First-principles data

| Formula | Space group | Case | Theory | Remark | Result |
|---|---|---|---|---|---|
| BaSrAgBi | F-43m, cubic | external pressure of 2 GPa | BLYP | - | V/N 35.1 A^3/atom |
| TaMoCo2 | Cmmm | - | PET-OMAD-S (machine-learned potential) | - | K_0 246 GPa |
| TiSnPtS6 | R3, rhombohedral | - | r2SCAN+D3(BJ) | - | formation energy from the elements -0.83 eV/atom |
| CsNbF6 | R-3m, rhombohedral | - | DFT (PBEsol) | without LO-TO splitting | highest phonon wavenumber at q = 0 (without LO–TO splitting) 660 cm⁻¹ |
| SrCaAuBi | F-43m, cubic | - | DFT (PBEsol) | doubtful: the gap is so narrow that the bands may be inverted | directional harmonic mean hole mass ⟨1/m_h*⟩⁻¹ 0.136 mₑ |
| AuLi | P2_13, cubic | in the AuZn lattice | hybrid DFT (HSE06) | - | electronic DOS in a window of about ±0.2 eV centered on the Fermi energy 0.214 states/eV per atom |
| In2Ga4NP4As | P1, triclinic | -1% (100) biaxial strain | DFT (PBEsol) | - | lowest ω_opt(Γ) (< 0 if imaginary) 61.61 cm⁻¹ |
| Al2BP2As | P3m1, trigonal | - | rMS-RPBEl | - | directional harmonic mean hole mass ⟨1/m_h*⟩⁻¹ 0.297 mₑ |